Calculated properties

* dried a-SiO2 slab with a free OH coverage of 1.4 nm⁻² and strained Si exposed at the surface, C atom (in C2H6Al; bonded to 3 H and Al; one of 2 alike) of reacted AlMe3 (split into C2H6Al (on O) and CH3 (on Si)), adsorbed at an areal density of 0.69/nm²: PBEsol ΔSCF on r2SCAN+rVV10 geometries (remark: not checked against measurements; one small patch, and a learned potential made the glass; the surface is metastable, as it has a lower form; other products may be lower) C 1s binding energy shift relative to C bonded to 3 H and Al in gas-phase trimethylaluminum -0.53 eV